triclinic C10H8BCl2N2 (P-1, no. 2); DFT-LDA; energy of formation: -0.3 eV per atom